With r2SCAN+rVV10, we obtain for (N₂H₆)(BF₄)₂ [P-1] a density-of-states mass of conduction electrons of 2.3 m_e, an effective density of states at the conduction band edge at 300 K of 8.7e+19 cm⁻³, an energy distance from the lowest conduction band to the next of 0.82 eV, a mh* of 15 m_e, a hole DOS mass mdh of 20 m_e and an effective DOS Nv (T = 300 K) of 2.2e+21 cm⁻³. With r2SCAN+U, we obtain for erbium nickelate perovskite [P2₁/c] a density-of-states mass of conduction electrons of 3.2 m_e, an effective density of states at the conduction band edge at 300 K of 1.4e+20 cm⁻³, an energy difference from the first conduction band to the next with the same spin of 0.00 eV, an energy separation to the opposite-spin conduction band minimum of 1.31 eV, a mh* of 0.72 m_e and a hole DOS mass mdh of 0.87 m_e. Calculations on BaPb₃Cl₈ [I4/mmm] with r2SCAN+rVV10 yield a density-of-states mass of conduction electrons of 0.50 m_e, an effective density of states at the conduction band edge at 300 K of 8.9e+18 cm⁻³, an energy distance from the lowest conduction band to the next of 0.60 eV, a mh* of 1.5 m_e, a hole DOS mass mdh of 2.3 m_e and an effective DOS Nv (T = 300 K) of 9e+19 cm⁻³. Calculations on Ba₅Sn₂Te₂ [Cmce] with r2SCAN+rVV10 yield a density-of-states mass of conduction electrons of 3.5 m_e, an effective density of states at the conduction band edge at 300 K of 1.6e+20 cm⁻³, an energy distance from the lowest conduction band to the next of 0.00 eV, a mh* of 0.53 m_e, a hole DOS mass mdh of 2.2 m_e and an effective DOS Nv (T = 300 K) of 8.5e+19 cm⁻³. Calculations on BaSr₂S₃ [P-3m1] with r2SCAN+rVV10 yield a density-of-states mass of conduction electrons of 1.1 m_e, an effective density of states at the conduction band edge at 300 K of 2.8e+19 cm⁻³, an energy distance from the lowest conduction band to the next of 1.64 eV, a mh* of 0.96 m_e, a hole DOS mass mdh of 1.6 m_e and an effective DOS Nv (T = 300 K) of 5e+19 cm⁻³. Calculations on strontium selenite [Pnma] with r²SCAN yield a density-of-states mass of conduction electrons of 7.0 m_e, an effective density of states at the conduction band edge at 300 K of 4.7e+20 cm⁻³, an energy distance from the lowest conduction band to the next of 0.00 eV, a mh* of 2.8 m_e, a hole DOS mass mdh of 8.1 m_e and an effective DOS Nv (T = 300 K) of 5.7e+20 cm⁻³. Calculations on RbMnMo₂O₈ [C2/m] with r2SCAN+U yield a density-of-states mass of conduction electrons of 18 m_e, an effective density of states at the conduction band edge at 300 K of 2e+21 cm⁻³, an energy difference from the first conduction band to the next with the same spin of 1.35 eV, a mh* of 10 m_e, a hole DOS mass mdh of 12 m_e and an effective DOS Nv (T = 300 K) of 1e+21 cm⁻³. Calculations on Y₇FeBr₁₂ [P-1] with r2SCAN+rVV10 yield a density-of-states mass of conduction electrons of 5.1 m_e, an effective density of states at the conduction band edge at 300 K of 2.9e+20 cm⁻³, an energy difference from the first conduction band to the next with the same spin of 0.00 eV, an energy separation to the opposite-spin conduction band minimum of 0.03 eV, a mh* of 2.3 m_e and a hole DOS mass mdh of 1.7 m_e.